Simulation summary

PBE run on GdLaBr6, 2D form finished: CBM depth below vacuum = 5.20 eV
HSE06@PBE run on W3S5Se, sheet, +2.25% uniaxial strain along a shortest lattice vector (remark: doubtful) finished: CBM depth below vacuum = 3.51 eV
PBEsol+D3 run on InGaTe2, 2D form (remark: doubtful) finished: CBM depth below vacuum = 3.83 eV
r²SCAN+D3(BJ) run on Sn2GeS6, 2D form finished: CBM depth below vacuum = 5.30 eV
LDA run on BiSbGa2Te6, 2D form, +3% in-plane biaxial strain (remark: doubtful) finished: CBM depth below vacuum = 4.76 eV
optB88-vdW run on Mo2SeTe3, 2D form, uniaxial strain of -0.5% in the sheet plane, transverse to the shortest primitive vector (remark: doubtful) finished: CBM depth below vacuum = 3.80 eV
PBE run on PtPdSe2S2, sheet, -0.8% biaxial strain in its plane finished: CBM depth below vacuum = 4.20 eV
MS2 run on Hf4S5Se3, sheet finished: CBM depth below vacuum = 5.12 eV